First-principles data

DD-r²SCAN run on monoclinic hafnium oxide, V_O, on O bonded to 4 Hf at 2.20 Å on average, magnetization 0 μB per cell at charge 0 and 1 μB per cell at charge -1 (remark: the host also self-traps holes; such values missed their lab check) finished: vertical emission energy if radiative (hole capture at charge -1) = 4.98 eV, vertical photoionization energy (hole release from charge 0) = 6.57 eV
HSE06 hybrid DFT run on α-quartz SiO2 [P3221], Re on Si's site, net spin 1 μB at charge +2 and 2 μB at charge +1 (remark: such energies were too low in their lab check) finished: vertical emission energy if radiative (electron capture at charge +2) = 4.96 eV, vertical photoionization energy (electron release from charge +1) = 7.51 eV, vertical emission energy if radiative (hole capture at charge +1) = 0.31 eV, vertical photoionization energy (hole release from charge +2) = 2.86 eV